Calculated properties

Task: estimate the rev-vdW-DF2 result for the CH<sub>3</sub>C(O)<sub>2</sub>CHC(CH<sub>3</sub>)O adsorbate on Cu(111).
Answer: closest O(ads)–Cu(surf) contact 1.96 Å, largest C-C bond length inside the adsorbate 1.53 Å and longest C–O bond in the adsorbed species 1.45 Å